Calculated properties

crystal, functional, Si-S distance (new bond in the first product) [Å], Si-S Mayer bond order (new bond in the first product), Hirshfeld charge on the Si in the first product [e], H-I distance (new bond in the second product) [Å], H-I Mayer bond order (new bond in the second product)
protolytic elimination of HI from SiH₂I₂ + CH₃SH to form SiH₂ISCH₃ in the gas phase, ωB97X-D3(BJ), 2.10, 1.20, 0.26, 1.61, 0.99